DFT results

held-flat layered hexagonal Al0.67Sc0.33N with As on the anion site at 4.17% occupancy, stress-free, one quasi-random Al32Sc16N46As2 cell by HSE06 on r²SCAN+rVV10 geometries (remark: this method missed its lab check) → calculated band gap E_g (counting any defect levels) 2.33 eV
ZB AlN containing 4.17% strontium and 4.17% germanium (cation basis), stress-free, one quasi-random Al44Sr2Ge2N48 cell by r2SCAN (remark: the same calculation in HSE06 missed its lab check) → calculated band gap E_g (counting any defect levels) 2.37 eV